First-principles data

HSE06 predicts that a defect pair of a hafnium substitutional on aluminum and a silicon substitutional on aluminum in α-Al2O3 (charge -1, spin 1/2, about C3 symmetry, nucleus: Al with 6 O at 1.84 to 1.99 Å, 3.23 Å from the atom with the most spin, mean of 3 alike) (remark: this charge is never the stable one) has a ²⁷Al C_Q of -3.41 MHz, an asymmetry parameter of the electric-field-gradient (EFG) tensor of 0.61, a site spin magnetisation (Voronoi-cell integration) of -0.001 electrons and a p-projected spin magnetization within the atom's PAW sphere of -0.001 electrons.

DD-PBE0 on HSE06 geometries predicts that a defect pair of a scandium substitutional on aluminum and a titanium substitutional on aluminum in wurtzite AlN (charge 0, spin 1/2, about Cs symmetry, nucleus: Al with 4 N at 1.85 to 1.90 Å, 3.19 Å from the atom with the most spin, mean of 2 alike) has a ²⁷Al C_Q of 2.54 MHz and a site spin magnetisation (Voronoi-cell integration) of 0.004 electrons.